{"formula": "AlSb", "sg": "P42/mnm", "xc": "DFT (PBEsol)", "lowest photon energy hν with α ≥ 10 μm⁻¹ [eV]": 2.095, "spectral reflectance at 589 nm [%]": 41.47, "refractive index at 589 nm": 4.563, "optical constant k at λ = 589 nm": 0.484, "refractive index at 193 nm": 0.684, "optical constant k at λ = 193 nm": 2.206, "measured": "AlSb (F-43m): refractive index = 3.1 (at 10000 nm, 300 K, transmission and reflectance)"}